Calculated properties

LaYGa2O6 (P4/mmm) by SevenNet-0 (machine-learned potential) → formation energy -2.6 eV per atom
Ti2HgC2 (P4mm) by PBE → formation energy 0.0 eV per atom
FePd3Cu3Al (P-4m2) by PET-OMat-S (machine-learned potential) → formation energy -0.2 eV per atom
NbV2Si6 (C222) by BLYP (remark: doubtful: it includes the strain energy of another functional's geometry) → formation energy -0.1 eV per atom
Li2TaNbO6 (R3) by PBEsol → formation energy -2.8 eV per atom
HfVCSi (R3m) by PBEsol → formation energy -0.5 eV per atom
ZrTiSiGe (Pm) by LDA → formation energy -0.8 eV per atom
MgZnSn2O6 (R3) by SevenNet-0 (machine-learned potential) → formation energy -1.8 eV per atom
LaMnCo (Imma) by PBEsol (remark: doubtful: it includes the strain energy of another functional's geometry) → formation energy 0.1 eV per atom
CdSc2O4 (I-4) by PBE → formation energy -2.6 eV per atom
ordered PbS0.5Te0.5 (P4/mmm) by PBEsol → formation energy -0.4 eV per atom
PbSi3C4 (P-43m) by PBE+D3(BJ) (remark: doubtful: it includes the strain energy of another functional's geometry) → formation energy 0.3 eV per atom
Pb3WS6 (Fm-3m) by PET-OMat-S (machine-learned potential) → formation energy -0.1 eV per atom
ordered In0.5Al1.5O3 (Cm) by LDA (remark: doubtful: it includes the strain energy of another functional's geometry) → formation energy -3.0 eV per atom
Cu4SbAs (P4mm) by PET-MAD-S 1.6 (machine-learned potential) → formation energy 0.0 eV per atom
orthorhombic V2O5 (Pmmn) by LDA (remark: doubtful: it relaxed to a cell whose proportions differ from the given one's by over 8%) → formation energy -2.7 eV per atom; vs experiment: formation enthalpy = -373 kcal/mol (298 K)
Ge2Sb2Se2Te3 (Cm) by TPSS (remark: doubtful: it includes the strain energy of another functional's geometry) → formation energy -0.1 eV per atom
SnSi4CGe4 (R3m) by MACE-MPA-0 (machine-learned potential) → formation energy 0.3 eV per atom
Au2Ga2SSe3 (P3m1) by PET-OMat-S (machine-learned potential) (remark: doubtful: it includes the strain energy of another functional's geometry) → formation energy -0.1 eV per atom
Zr2CrB2 (P4/mbm) by PET-OMat-S (machine-learned potential) (remark: not the ground state) → formation energy -0.5 eV per atom
InAu2Sn (F-43m) by MACE-MPA-0 (machine-learned potential) → formation energy 0.0 eV per atom
PbSiSe3 (R3m) by rev-vdW-DF2 → formation energy -0.3 eV per atom
TiRuSi2 (P4/mmm) by LDA → formation energy -0.5 eV per atom
Al2B2N3Sb (Cm) by LDA → formation energy -0.8 eV per atom